Computed values

SnPtS4 in C2/m, sheet, 1 layer; HSE06@PBE; computed electronic band gap: 2.47 eV
CdSr3Ba2O6 in Pmm2, #25; PBEsol (remark: doubtful: the cell and its end members may not have kept one structure); mixing enthalpy with respect to Pmmm Sr5CdO6 and Pmmm Ba5CdO6: 13.39 meV atom⁻¹
Al2Ru(10-10) in P-3m1, #164, 14.8-Å-thick slab; PET-OMat-S (machine-learned potential); E_surf: 1.52 J m-2
TaAgCu2S2Te2 in P2, #3; PBE (remark: doubtful); electron band mass: 1.14 m_0
lithium hydroxide in P4/nmm, #129, 2D sheet, 1L; r²SCAN+D3(BJ); ionization potential (IP): 5.44 eV
In4P2AsSb in Cm, (010) surface, 10.9 Å film; PBEsol; electron affinity (EA): 4.24 eV
MoW2Si6(001) in C222, #21, 13.2-Å-thick slab; MACE-MPA-0+D3(BJ) (machine-learned potential); E_surf: 2.59 J m-2
MoCSi in I4mm, #107, Ga at the C position, 1/9 substitution; r2SCAN; energy of substitution: -2.17 eV